DFT results

At the LAK on r2SCAN geometries level, an O atom (bonded to 2 Ga at 1.77 to 1.78 Å) in amorphous In-Ga-Zn-O (In:Ga:Zn = 2:3:1) (quenched, defect-free, sample ID 1) (remark: such values missed their lab check; a learned potential made the glass) shows a ¹⁷O quadrupole coupling constant (C_Q) of -4.73 MHz.
According to HSE06 on r2SCAN geometries, an O atom (bonded to 2 Ga and 2 Zn at 1.84 to 2.13 Å) in a-GaZnO (Ga:Zn = 1:5) (quenched, defect-free, sample ID 1) (remark: such values missed their lab check; a learned potential made the glass) has a ¹⁷O quadrupole coupling constant (C_Q) of 0.76 MHz.
At the DFT-r2SCAN level, an O atom (bonded to 1 Ga and 3 Zn at 1.85 to 2.18 Å) in underdense amorphous InGaZnO4 of density 4.75 g/cm³ (quenched, defect-free, sample ID 3) (remark: such values missed their lab check; a learned potential made the glass) shows a ¹⁷O quadrupole coupling constant (C_Q) of -3.18 MHz and a quadrupole asymmetry parameter η of 0.81.
According to LAK on r2SCAN geometries, an O atom (bonded to 3 In and 1 Ga at 1.91 to 2.25 Å) in amorphous In-Ga oxide (In:Ga = 1:1) (defect-free, quenched sample 1) (remark: such values missed their lab check; a learned potential made the glass) has a ¹⁷O quadrupole coupling constant (C_Q) of 2.89 MHz.
According to DFT-r2SCAN, an O atom (bonded to 4 Zn at 1.90 to 1.98 Å) in amorphous In-Ga-Zn-O (In:Ga:Zn = 1:3:6) (quenched, defect-free, sample ID 2) (remark: such values missed their lab check; a learned potential made the glass) has a ¹⁷O quadrupole coupling constant (C_Q) of 1.87 MHz and a quadrupole asymmetry parameter η of 0.80.
At the DFT-r2SCAN level, an O atom (bonded to 2 In and 1 Ga; to 2 In, 1 Ga and 1 Zn without the defect; 2.36 Å from the defect) at an O vacancy (charge 0; the missing O was bonded to 2 In and 1 Ga; nearest metals In at 1.7 Å, In at 1.9 Å, Ga at 2.3 Å, In at 3.3 Å and In at 3.7 Å) in amorphous In-Ga-Zn oxide (In:Ga:Zn = 3:1:2) (remark: such values missed their lab check; a learned potential made the glass; it may ionize in a larger cell) shows a ¹⁷O quadrupole coupling constant (C_Q) of -2.66 MHz and a quadrupole asymmetry parameter η of 0.71.
According to DFT-r2SCAN, an O atom (bonded to 3 In; 2.69 Å from the defect) at an O vacancy (charge 0; the missing O was bonded to 4 In; nearest metals In at 1.8 Å, In at 2.0 Å, In at 2.6 Å, In at 3.0 Å and In at 3.7 Å) in glassy In2O3 (remark: such values missed their lab check; a learned potential made the glass; it may ionize in a larger cell) has a ¹⁷O quadrupole coupling constant (C_Q) of 6.18 MHz and a quadrupole asymmetry parameter η of 0.60.
According to DFT-r2SCAN, an O atom (of a hydroxyl; neighbours In at 2.17 Å (which has 6 O), In at 2.24 Å (6 O), In at 2.34 Å (6 O); H at 0.973 Å; 0.97 Å from the defect) at an O vacancy holding two H (charge +2; as one H on metal and a hydroxyl; the missing O was bonded to 3 In and 1 Zn; nearest metals In at 2.0 Å, In at 2.5 Å, In at 2.6 Å, Zn at 2.6 Å and In at 3.6 Å) in amorphous In-Ga-Zn-O (In:Ga:Zn = 5:1:3) (remark: such values missed their lab check; a learned potential made the glass) has a ¹⁷O quadrupole coupling constant (C_Q) of -5.96 MHz and a quadrupole asymmetry parameter η of 0.34.
According to DFT-r2SCAN, an O atom (bonded to 4 In; to 3 In without the defect; 3.63 Å from the defect) at interstitial H (charge -1; as a hydroxyl; nearest metals In at 2.4 Å, Zn at 2.6 Å, In at 2.8 Å, In at 2.8 Å and In at 3.1 Å) in amorphous In-Ga-Zn-O (In:Ga:Zn = 4:1:1) (remark: such values missed their lab check; a learned potential made the glass; metals trap two of the electrons, and in HSE06 such forms are almost never as stable as charge +1; includes a lasting rearrangement of the glass) has a ¹⁷O quadrupole coupling constant (C_Q) of 1.65 MHz and a quadrupole asymmetry parameter η of 0.77.
According to DFT-r2SCAN, an O atom (bonded to 3 Zn; to 4 Zn without the defect; 1.67 Å from the defect) at interstitial H (charge -1; as a hydroxyl; nearest metals Zn at 2.3 Å, Zn at 2.4 Å, Zn at 2.5 Å, Zn at 2.7 Å and Zn at 2.9 Å) in a-InZnO (In:Zn = 1:3) (remark: such values missed their lab check; a learned potential made the glass; it may ionize in a larger cell; metals trap two of the electrons, and in HSE06 such forms are almost never as stable as charge +1; includes a lasting rearrangement of the glass) has a ¹⁷O quadrupole coupling constant (C_Q) of 2.31 MHz and a quadrupole asymmetry parameter η of 0.80.
At the HSE06 on r2SCAN geometries level, an O atom (bonded to 2 In and 1 Ga; 2.14 Å from the defect) at interstitial H (charge -1; as a hydroxyl; nearest metals Ga at 2.7 Å, In at 2.7 Å, In at 2.8 Å, In at 2.9 Å and In at 3.1 Å) in amorphous In-Ga-Zn oxide (In:Ga:Zn = 2:2:1) (remark: such values missed their lab check; a learned potential made the glass; metals trap two of the electrons, and in HSE06 such forms are almost never as stable as charge +1) shows a ¹⁷O quadrupole coupling constant (C_Q) of 5.61 MHz.
At the DFT-r2SCAN level, an O atom (bonded to 2 In and 2 Zn; 3.11 Å from the defect) at an O vacancy (charge +2; the missing O was bonded to 4 Zn; nearest metals Zn at 1.9 Å, Zn at 2.3 Å, Zn at 2.3 Å, Zn at 2.6 Å and Zn at 3.1 Å) in a-InZnO (In:Zn = 1:5) (remark: such values missed their lab check; a learned potential made the glass; the sign means little, as η is near 1) shows a ¹⁷O quadrupole coupling constant (C_Q) of -2.73 MHz and a quadrupole asymmetry parameter η of 0.94.
According to LAK on r2SCAN geometries, an O atom (bonded to 2 In and 1 Ga at 1.81 to 2.10 Å) in amorphous In-Ga-Zn-O (In:Ga:Zn = 1:1:2) (quenched, defect-free, sample ID 6) (remark: such values missed their lab check; a learned potential made the glass) has a ¹⁷O quadrupole coupling constant (C_Q) of 3.97 MHz.
According to DFT-r2SCAN, an O atom (bonded to 2 Ga and 1 Zn; 3.65 Å from the defect) at interstitial H (charge -1; as a hydroxyl; nearest metals Ga at 2.4 Å, Ga at 2.5 Å, Ga at 2.5 Å, Ga at 2.7 Å and In at 3.3 Å) in amorphous In-Ga-Zn-O (In:Ga:Zn = 1:3:2) (remark: such values missed their lab check; a learned potential made the glass; it may ionize in a larger cell; metals trap two of the electrons, and in HSE06 such forms are almost never as stable as charge +1) has a ¹⁷O quadrupole coupling constant (C_Q) of 3.78 MHz and a quadrupole asymmetry parameter η of 0.70.
At the DFT-r2SCAN level, an O atom (bonded to 4 In; 3.16 Å from the defect) at an O vacancy (charge +2; the missing O was bonded to 1 In and 3 Zn; nearest metals Zn at 2.2 Å, Zn at 2.6 Å, In at 2.7 Å, Zn at 2.7 Å and Zn at 3.3 Å) in amorphous In-Ga-Zn-O (In:Ga:Zn = 3:1:1) (remark: such values missed their lab check; a learned potential made the glass) shows a ¹⁷O quadrupole coupling constant (C_Q) of -3.30 MHz and a quadrupole asymmetry parameter η of 0.78.
According to HSE06 on r2SCAN geometries, an O atom (bonded to 1 In, 1 Ga and 1 Zn; 3.18 Å from the defect) at interstitial H (charge +1; as a hydroxyl; nearest metals Ga at 2.3 Å, Zn at 2.4 Å, Ga at 2.8 Å, In at 3.1 Å and Zn at 3.2 Å) in amorphous In-Ga-Zn-O (In:Ga:Zn = 4:2:3) (remark: such values missed their lab check; a learned potential made the glass) has a ¹⁷O quadrupole coupling constant (C_Q) of 4.61 MHz.
At the DFT-r2SCAN level, an O atom (bonded to 3 Ga; 2.90 Å from the defect) at an O vacancy holding one H (charge -1; as H on metal; the missing O was bonded to 3 Ga; nearest metals Ga at 1.7 Å, Ga at 1.9 Å, Ga at 2.2 Å, Ga at 2.7 Å and Ga at 3.2 Å) in glassy Ga2O3 (remark: such values missed their lab check; a learned potential made the glass; metals trap two of the electrons, and in HSE06 such forms are almost never as stable as charge +1) shows a ¹⁷O quadrupole coupling constant (C_Q) of 6.45 MHz and a quadrupole asymmetry parameter η of 0.36.
According to DFT-r2SCAN, an O atom (bonded to 2 In and 2 Ga; 2.30 Å from the defect) at an O vacancy holding one H (charge +1; as H on metal; the missing O was bonded to 2 In and 1 Ga; nearest metals Ga at 1.9 Å, In at 2.2 Å, In at 2.4 Å, Ga at 3.0 Å and Ga at 3.4 Å) in a-InGaO (In:Ga = 1:2) (remark: such values missed their lab check; a learned potential made the glass) has a ¹⁷O quadrupole coupling constant (C_Q) of 2.89 MHz and a quadrupole asymmetry parameter η of 0.12.
According to LAK on r2SCAN geometries, an O atom (bonded to 3 In and 1 Zn; 3.84 Å from the defect) at interstitial H (charge +1; as a hydroxyl; nearest metals Zn at 2.5 Å, Zn at 2.6 Å, In at 2.6 Å, In at 2.6 Å and Zn at 2.8 Å) in a-InZnO (In:Zn = 1:2) (remark: such values missed their lab check; a learned potential made the glass) has a ¹⁷O quadrupole coupling constant (C_Q) of 2.52 MHz.
According to LAK on r2SCAN geometries, an O atom (of a hydroxyl; neighbours In at 2.17 Å (which has 6 O), In at 2.19 Å (6 O), In at 2.24 Å (6 O); H at 1.013 Å; 1.01 Å from the defect) at interstitial H (charge +1; as a hydroxyl; nearest metals In at 2.4 Å, In at 2.6 Å, In at 2.7 Å, In at 2.7 Å and Ga at 2.9 Å) in a-InGaO (In:Ga = 2:1) (remark: such values missed their lab check; a learned potential made the glass; the sign means little, as η is near 1) has a ¹⁷O quadrupole coupling constant (C_Q) of -3.84 MHz and a quadrupole asymmetry parameter η of 0.69.
According to LAK on r2SCAN geometries, an O atom (neighbours Ga at 1.89 Å (which has 4 O), In at 2.22 Å (5 O), In at 2.23 Å (5 O), In at 2.44 Å (6 O); 1.75 Å from the defect) at an O vacancy (charge +2; the missing O was bonded to 2 In and 1 Ga; nearest metals Ga at 2.0 Å, In at 2.0 Å, In at 2.9 Å, In at 3.4 Å and Ga at 3.5 Å) in amorphous In-Ga-Zn oxide (In:Ga:Zn = 1:2:1) (remark: such values missed their lab check; a learned potential made the glass; includes a lasting rearrangement of the glass) has a ¹⁷O quadrupole coupling constant (C_Q) of 2.90 MHz and a quadrupole asymmetry parameter η of 0.62.
According to LAK on r2SCAN geometries, an O atom (bonded to 1 In and 2 Ga; 3.75 Å from the defect) at an O vacancy holding two H (charge +2; as one H on metal and a hydroxyl; the missing O was bonded to 3 In; nearest metals In at 1.9 Å, In at 2.1 Å, In at 2.3 Å, In at 3.1 Å and Ga at 3.3 Å) in amorphous In-Ga-Zn-O (In:Ga:Zn = 2:1:1) (remark: such values missed their lab check; a learned potential made the glass) has a ¹⁷O quadrupole coupling constant (C_Q) of 5.33 MHz.
According to r2SCAN with semicore states, an O atom (bonded to 4 In at 2.07 to 2.36 Å) in a-InZnO (In:Zn = 1:1) (quenched, defect-free, sample ID 4) (remark: such values missed their lab check; a learned potential made the glass) has a ¹⁷O quadrupole coupling constant (C_Q) of 2.97 MHz.
According to LAK on r2SCAN geometries, an O atom (bonded to 2 Ga and 1 Zn at 1.85 to 2.01 Å) in a-GaZnO (Ga:Zn = 2:1) (quenched, defect-free, sample ID 2) (remark: such values missed their lab check; a learned potential made the glass) has a ¹⁷O quadrupole coupling constant (C_Q) of 4.60 MHz.
At the LAK on r2SCAN geometries level, an O atom (bonded to 1 In, 1 Ga and 2 Zn at 1.84 to 2.28 Å) in amorphous In-Ga-Zn-O (In:Ga:Zn = 1:1:4) (quenched, defect-free, sample ID 2) (remark: such values missed their lab check; a learned potential made the glass) shows a ¹⁷O quadrupole coupling constant (C_Q) of 2.75 MHz.
At the HSE06 on r2SCAN geometries level, an O atom (bonded to 2 In and 2 Zn; 3.65 Å from the defect) at interstitial H (charge +1; as a hydroxyl; nearest metals Zn at 2.5 Å, In at 2.6 Å, In at 2.7 Å, In at 3.1 Å and Ga at 3.2 Å) in amorphous In-Ga-Zn-O (In:Ga:Zn = 5:1:6) (remark: such values missed their lab check; a learned potential made the glass) shows a ¹⁷O quadrupole coupling constant (C_Q) of -3.34 MHz.
At the HSE06 on r2SCAN geometries level, an O atom (bonded to 2 In, 1 Ga and 1 Zn; 3.49 Å from the defect) at an O vacancy holding two H (charge +2; as one H on metal and a hydroxyl; the missing O was bonded to 3 In and 1 Ga; nearest metals Ga at 1.8 Å, In at 2.3 Å, In at 2.5 Å, In at 2.5 Å and Ga at 3.6 Å) in amorphous In-Ga-Zn-O (In:Ga:Zn = 2:1:2) (remark: such values missed their lab check; a learned potential made the glass) shows a ¹⁷O quadrupole coupling constant (C_Q) of 4.27 MHz.
At the LAK on r2SCAN geometries level, an O atom (bonded to 1 Ga and 3 Zn at 1.85 to 2.26 Å) in amorphous Ga-Zn oxide (Ga:Zn = 1:2) (defect-free, quenched sample 2) (remark: such values missed their lab check; a learned potential made the glass) shows a ¹⁷O quadrupole coupling constant (C_Q) of 2.18 MHz.